Simulation summary

Formula; Space group; Case; Theory; Remark; Result
amorphous SiO2 surface with an OH density of 4.1 nm⁻²; -; reaction pyrrole → NC4H4* + H* (by N-H scission, opening one of the surface's Si-O bonds), 1.45 nm² cell; ωB97M-V//r2SCAN+rVV10; "not checked against measurements; one patch of a glass that a learned potential made; the slab has a lower form"; reaction energy (from the separated reactants to the adsorbed products) -0.04 eV
a-InGaZnO4 obtained at a quenching rate of 270 K ps⁻¹; -; "O atom (neighbours In at 2.02 Å (which has 5 O), In at 2.16 Å (5 O), In at 2.25 Å (5 O); 2.64 Å from the defect) at an O vacancy (charge +1; the missing O was bonded to 3 In and 1 Ga; nearest metals In at 2.1 Å, In at 2.3 Å, Ga at 2.7 Å, In at 2.8 Å and In at 3.6 Å)"; r²SCAN; "a learned potential made the glass; it may ionize in a larger cell; this form is never the stable one in HSE06"; "net s spin on the atom (in its PAW sphere) 0.010 electrons; net p spin on the atom (in its PAW sphere) 0.055 electrons"
pristine Ru(0001) after an uptake of 1.3 H atoms nm⁻²; -; recoil ejection of H from the surface, kick along the outward normal to the H atom, which has 3 H-Ru bonds to the surface and is outermost, 0.76 nm² cell at 0 K, one trajectory after a recoil of 3.067 eV; r2SCAN molecular dynamics; -; "magnetic moment within the H's atomic spheres (at 2.29 fs) 0.00 μB; magnetic moment within the H's atomic spheres (at 5 fs) 0.00 μB; magnetic moment within the H's atomic spheres (at 8.83 fs) 0.25 μB; magnetic moment within the H's atomic spheres (at 13.66 fs) 0.33 μB; magnetic moment within the H's atomic spheres (at 22.12 fs) 0.37 μB"
the reaction Cu(dmap)* + H* → Cu* + Hdmap* on Cu(111); -; Hdmap: 1-dimethylamino-2-propanol, dmap: 1-dimethylamino-2-propoxide; rev-vdW-DF2; this method puts whole depositions too far uphill; reaction energy (each species adsorbed separately) 0.57 eV
amorphous HfO2 surface with an OH density of 6.7 nm⁻²; -; reaction O-H* + RuCp2 → O-Ru(C5H5)* + CpH (RuCp2 = bis(cyclopentadienyl)ruthenium), 1.19 nm² cell; r2SCAN+rVV10; one patch of a glass that a learned potential made; "H-C distance at the transition state (a bond that the reaction forms) 1.12 Å; Ru-O distance at the transition state (a bond that the reaction forms) 2.84 Å; O-H distance at the transition state (a bond that the reaction breaks) 1.97 Å; Ru-C distance at the transition state (a bond that the reaction breaks, shortest of 5) 2.18 Å; Ru-C distance at the transition state (a bond that the reaction breaks, longest of 5) 2.42 Å; lower bound on the transition state's imaginary frequency 190 cm-1"
the reactant complex of the gas-phase ligand exchange TaF5 + SiH2Cl2 → TaHF4 + SiHCl2F; -; singlet; ωB97M-V//ωB97X-D3(BJ); not checked against measurements; enthalpy at 298 K relative to the separated reactants -32.1 kJ/mol
bixbyite In2O3; Ia-3; interstitial Cl; G₀W₀@r2SCAN + r2SCAN relaxation energies; "a lower state may be missing; a charge may not be stable; the host's gap may be too narrow; not converged with the cell's size; not checked against measurements"; transition level above valence band (0/-1) 1.62 eV
wurtzite AlN with In on 8.33% of the cation sites; -; (0001) film at +1% biaxial strain, one quasi-random Al44In4N48 cell, lowest unconstrained path found for polarization reversal in 48 formula units; r²SCAN; not checked against measurements; switching barrier 85.4 meV per formula unit
Au(001)/P4mm-BaTiO3(001)/Au(001) junction in short circuit; -; 16 cation planes thick, ending in TiO2 below and BaO above, fcc Au strained to fit the film, abrupt single-domain model, polarized toward the top interface, planes counted from the interface that the polarization points away from; r2SCAN+rVV10; not checked against measurements; "out-of-plane polar cation-anion offset in cation plane 1 0.13 Å; out-of-plane polar cation-anion offset in cation plane 2 0.09 Å; out-of-plane polar cation-anion offset in cation plane 3 0.15 Å; out-of-plane polar cation-anion offset in cation plane 4 0.13 Å; out-of-plane polar cation-anion offset in cation plane 5 0.15 Å; out-of-plane polar cation-anion offset in cation plane 6 0.13 Å"
third intermediate in the aqueous cleavage of the Si-N bond of SiH(NH2)2-NHSiH3 (a cluster model of hydrogen-rich nitride or polysilazane) by HF; -; "3 further explicit waters, etchant at 1 mol/L, associative path; at this point: adduct"; ωB97M-V/SMD//B3LYP-D4; -; "Si-N Wiberg bond order (bond to the leaving group) 0.61; intrinsic atomic orbital charge on the central Si 1.56 e; intrinsic atomic orbital charge on the leaving N -1.17 e"
(10-14)[1-210] STGB in hcp Hf; -; -; PBEsol + Landauer transport; the same calculation in r2SCAN missed its lab check; "specific resistance 2.77 fΩ m²; mean electron reflection probability 62.1 %; Landauer conductance per area 0.2247 ×10¹⁵ S/m²"
layered hexagonal AlN alloyed with Ca and V (4.17% and 2.08% of the cation sublattice, respectively), flat layers imposed; -; stress-free, one quasi-random Al45Ca2VN48 cell; r²SCAN; the same calculation in HSE06 missed its lab check; computed band gap (counting any defect levels) 0.79 eV
Si3N4/Al0.25Ga0.75N (polar faces); -; "N atom (bonded to 1 Si at 1.84 Å, 1 Al at 1.91 Å and 2 Ga at 1.98 to 2.06 Å; 5.1 Å from the defect's centre; 0.7 Å into the Al0.25Ga0.75N from the interface at the N face (000-1) of Al0.25Ga0.75N) at an N vacancy (charge +3; 1.8 Å into the amorphous Si3N4 from the interface at the N face (000-1) of Al0.25Ga0.75N) in a stack"; r2SCAN ΔSCF on HSE06 geometries; "atoms' shifts narrowly missed their lab check; one small model of the interface"; core-level N 1s binding-energy shift (relative to the mean line inside the Al0.25Ga0.75N without the defect) 1.54 eV
interstitial O near the a-HfO2/a-In3GaZn2O8 interface; -; 1.0 Å into the amorphous HfO2 from interface 1, bonded to 1 In + 2 O at charge +2, bonded to 1 Hf + 1 In + 1 Zn at charge -2, Fermi level at the VBM of amorphous In3GaZn2O8, against O2 molecules; HISS; "one site in one model; not checked against measurements"; "formation energy (charge +2) -0.70 eV; formation energy (charge +1) -0.92 eV; formation energy (charge 0) 0.65 eV; formation energy (charge -1) 3.22 eV; formation energy (charge -2) 4.87 eV"
the aqueous oxidation of the Si-H bond of Si(OSiH3)3-H (a cluster model of silicon's native oxide) by HOCl; -; 3 further explicit waters, etchant at 1 mol/L, multistep oxidation; ωB97M-V/SMD//B3LYP-D4; this method missed its lab check; "electronic energy of the reactant complex relative to the separated reactants -29.7 kJ/mol; electronic energy of the first transition state relative to the separated reactants (Si-O forms and H transfer) 9.5 kJ/mol; electronic energy of the intermediate relative to the separated reactants (adduct) 7.7 kJ/mol; electronic energy of the second transition state relative to the separated reactants (H-O forms, Si-H breaks and O-Cl breaks) 60.9 kJ/mol; electronic energy of the product complex relative to the separated reactants -430.5 kJ/mol"
gaseous In(vinyl)3; -; name: trivinylindium; ωB97X-D3(BJ); -; zero-point energy 3.411 eV
SiH2 adsorbed on the (10-12) facet of NbSi2 with Si as the terminating layer; -; -; RPBE//rev-vdW-DF2; the same calculation in rev-vdW-DF2 missed its lab check; formation energy (against SiH4(g) and H2(g)) -0.47 eV
clean Rh(111) surface; -; "C atom (bonded to 3 H and N; one of 2 alike) of intact adsorbed SiMe3(NMe2), coverage 1.01 per nm²"; r2SCAN+rVV10; -; "shortest bond length C-H 1.09 Å; longest bond length C-H 1.10 Å; bond length C-N 1.48 Å; height above the adsorbate-free surface's top heavy atom 2.8 Å"
clean Mo(110) surface; -; S atom (bonded to H and C, and to 2 Mo of the surface) of intact adsorbed BuSH, coverage 0.89 per nm²; RPBE ΔSCF on r2SCAN+rVV10 geometries; "not checked against measurements; at best metastable, as a reacted form is lower"; core-level S 2p3/2 binding-energy shift (relative to S bonded to H and C in gaseous BuSH, after adding the adsorbate-free surface's work function) -0.59 eV
gas-phase reaction GeH3(NEt2) → GeH2 + HNEt2; -; -; PBE0-D3(BJ); not checked against measurements; "activation enthalpy at 298 K (one step) 201.7 kJ/mol; activation entropy at 298 K and 1 bar (one step) 0 J/(mol K)"
neutral Si atom interacting with a neutral Nb atom in vacuum; -; lowest electronic state found, head-on collision, by centre-of-mass energy; scalar-relativistic ωB97M-V; not checked against measurements; "distance of closest approach (at 1000 eV) 0.519 Å; distance of closest approach (at 3000 eV) 0.3458 Å"
alpha-Al2O3; R-3c; Hf on Al's site; DD-RSH-CAM; "a charge may not be stable; a further charge may be stable; this method missed its lab check"; lowest stable charge -5 e
sixfold-coordinated site on GaF3(01-12); -; reaction Ga* + F* + SiCl4(g) → GaCl* + SiFCl3(g) at a top Ga atom (originally bonded to 6 F), 2.01 nm² cell; ωB97M-V//r2SCAN+rVV10; not checked against measurements; reaction energy of the ligand's uptake -0.78 eV
the gas-phase reaction HN(CH3)2 + Si(OCH3)(OSiH3)3 → Si(OH)(OSiH3)3 + N(CH3)3; -; "second reactant: a molecular model of a methoxy group; surface modeled: silica"; r2SCAN-D4//ωB97X-D3(BJ); not checked against measurements; reaction enthalpy at 298 K -39.6 kJ/mol